formula; space group; case; functional; remark; result
monoclinic HfO2; P21/c; Li_{i}-Lu_{Hf} pair, net charge 0 e; r²SCAN; -; "Bader charge of O (mean over 3 atoms 3.3 Å from the defect's centre) -1.37 e; Bader charge of Hf (one atom 3.3 Å from the defect's centre) 2.64 e; Bader charge of Hf (one atom 3.6 Å from the defect's centre) 2.61 e; Bader charge of O (one atom 3.9 Å from the defect's centre) -1.36 e; Bader charge of O (one atom 4.8 Å from the defect's centre) -1.30 e; Bader charge of O (one atom 5.2 Å from the defect's centre) -1.36 e"
α-cristobalite SiO2(101) with surface Si-H at 4.9 per square nanometre; -; "O atom (in C5H9O2; bonded to H and C; donating an H bond to O) of reacted acetylacetone (enol) (turned into C5H9O2 (with H from the slab, on Si)), areal coverage of 0.61 per square nanometer"; r2SCAN on r2SCAN+rVV10 geometries; other products may be lower; "Bader charge of O (ground state) -1.22 e; Bader charge of O (with the core hole, counting its charge) -0.75 e; adsorbate's gain of Bader electrons with the core hole (which overstates the charge transfer) 0.07"